DFT results

r2SCAN+rVV10 run on Cl7 Nb3 Se1 (space group P3m1, trigonal) finished: electron DOS mass m_de = 5.6 m_0, effective density of states at the conduction band edge at 300 K = 3.3e+20 per cm³, gap to the next-higher conduction band = 0.67 eV, effective mass (holes) = 8.3 m_0, effective hole mass for density of states calculations = 10 m_0, effective density of states in the valence band at 300 K = 8.3e+20 per cm³
r2SCAN+rVV10 run on Au1 Bi1 S1 Se1 (space group R3m, rhombohedral) finished: electron DOS mass m_de = 0.35 m_0, effective density of states at the conduction band edge at 300 K = 5.1e+18 per cm³, gap to the next-higher conduction band = 1.25 eV, effective mass (holes) = 0.74 m_0, effective hole mass for density of states calculations = 4.2 m_0, effective density of states in the valence band at 300 K = 2.2e+20 per cm³
r2SCAN run on Al2 O11 Te4 (space group P2₁/c, monoclinic) finished: electron DOS mass m_de = 11 m_0, effective density of states at the conduction band edge at 300 K = 8.7e+20 per cm³, gap to the next-higher conduction band = 0.00 eV, effective mass (holes) = 2.6 m_0, effective hole mass for density of states calculations = 3.8 m_0, effective density of states in the valence band at 300 K = 1.9e+20 per cm³
r2SCAN+rVV10 run on C₁₉H₁₄F₂O₅ (space group P1̄, triclinic) finished: electron DOS mass m_de = 10 m_0, effective density of states at the conduction band edge at 300 K = 8.4e+20 per cm³, gap to the next-higher conduction band = 0.00 eV, effective hole mass for density of states calculations = 19 m_0, effective density of states in the valence band at 300 K = 2e+21 per cm³, ΔE(VB1–VB2) = 0.04 eV
r2SCAN run on As1 Ru1 V1 (space group F4̄3m, cubic) finished: electron DOS mass m_de = 1.1 m_0, effective density of states at the conduction band edge at 300 K = 2.8e+19 per cm³, gap to the next-higher conduction band = 1.01 eV, effective mass (holes) = 0.78 m_0, effective hole mass for density of states calculations = 3.1 m_0, effective density of states in the valence band at 300 K = 1.4e+20 per cm³
r2SCAN run on Br2 Cl2 Li6 Se1 (space group C2/m, monoclinic) finished: electron DOS mass m_de = 0.47 m_0, effective density of states at the conduction band edge at 300 K = 8.1e+18 per cm³, gap to the next-higher conduction band = 1.66 eV, effective mass (holes) = 4.7 m_0, effective hole mass for density of states calculations = 6.8 m_0, effective density of states in the valence band at 300 K = 4.5e+20 per cm³
r2SCAN+U+rVV10 run on K2TlCrI6 (space group R-3) finished: electron DOS mass m_de = 5.2 m_0, effective density of states at the conduction band edge at 300 K = 2.9e+20 per cm³, CB1–CB2 separation within the CBM spin channel = 0.01 eV, effective mass (holes) = 2.1 m_0, effective hole mass for density of states calculations = 2.9 m_0, effective density of states in the valence band at 300 K = 1.2e+20 per cm³
r2SCAN run on Ba1 O4 Os1 Rb2 (space group I4̄, tetragonal) finished: electron DOS mass m_de = 0.73 m_0, effective density of states at the conduction band edge at 300 K = 1.6e+19 per cm³, CB1–CB2 separation within the CBM spin channel = 3.23 eV, opposite-spin CB edge relative to the overall CB minimum = 0.56 eV, effective mass (holes) = 16 m_0, effective hole mass for density of states calculations = 14 m_0
r2SCAN+rVV10 run on Ba1 Ge1 S2 (space group P2₁/c, monoclinic) finished: electron DOS mass m_de = 1.5 m_0, effective density of states at the conduction band edge at 300 K = 4.4e+19 per cm³, gap to the next-higher conduction band = 0.33 eV, effective mass (holes) = 1.6 m_0, effective hole mass for density of states calculations = 2.0 m_0, effective density of states in the valence band at 300 K = 6.9e+19 per cm³
r2SCAN+rVV10 run on Ba2 Ca1 Sr3 Te6 (space group C2/m, monoclinic) finished: electron DOS mass m_de = 0.74 m_0, effective density of states at the conduction band edge at 300 K = 1.6e+19 per cm³, gap to the next-higher conduction band = 0.46 eV, effective mass (holes) = 0.68 m_0, effective hole mass for density of states calculations = 1.1 m_0, effective density of states in the valence band at 300 K = 2.9e+19 per cm³
r2SCAN+U run on Mg1 Mn2 Na3 O6 (space group P1, triclinic) finished: electron DOS mass m_de = 4.7 m_0, effective density of states at the conduction band edge at 300 K = 2.5e+20 per cm³, CB1–CB2 separation within the CBM spin channel = 0.45 eV, effective mass (holes) = 15 m_0, effective hole mass for density of states calculations = 11 m_0, effective density of states in the valence band at 300 K = 8.9e+20 per cm³
r2SCAN+rVV10 run on C24H26N4 (space group P-1) finished: electron DOS mass m_de = 11 m_0, effective density of states at the conduction band edge at 300 K = 9.4e+20 per cm³, gap to the next-higher conduction band = 0.77 eV, effective mass (holes) = 28 m_0, effective hole mass for density of states calculations = 16 m_0, effective density of states in the valence band at 300 K = 1.6e+21 per cm³
r2SCAN+rVV10 run on GaI2Cl (space group P-1) finished: electron DOS mass m_de = 1.3 m_0, effective density of states at the conduction band edge at 300 K = 3.5e+19 per cm³, gap to the next-higher conduction band = 0.66 eV, effective mass (holes) = 3.3 m_0, effective hole mass for density of states calculations = 5.2 m_0, effective density of states in the valence band at 300 K = 2.9e+20 per cm³
r2SCAN+rVV10 run on α-K₂ZnBr₄ finished: electron DOS mass m_de = 0.39 m_0, effective density of states at the conduction band edge at 300 K = 6.2e+18 per cm³, gap to the next-higher conduction band = 1.10 eV, effective mass (holes) = 1.3 m_0, effective hole mass for density of states calculations = 2.8 m_0, effective density of states in the valence band at 300 K = 1.2e+20 per cm³
r2SCAN+rVV10 run on Cs2PaCl2F4 (space group C2/m) finished: electron DOS mass m_de = 17 m_0, effective density of states at the conduction band edge at 300 K = 1.7e+21 per cm³, CB1–CB2 separation within the CBM spin channel = 0.17 eV, opposite-spin CB edge relative to the overall CB minimum = 0.32 eV, effective hole mass for density of states calculations = 18 m_0, effective density of states in the valence band at 300 K = 1.9e+21 per cm³
r2SCAN+rVV10 run on Ca3 Cl8 Sn1 (space group R3̄m, rhombohedral) finished: electron DOS mass m_de = 3.2 m_0, effective density of states at the conduction band edge at 300 K = 1.4e+20 per cm³, gap to the next-higher conduction band = 0.55 eV, effective mass (holes) = 2.1 m_0, effective hole mass for density of states calculations = 7.6 m_0, effective density of states in the valence band at 300 K = 5.3e+20 per cm³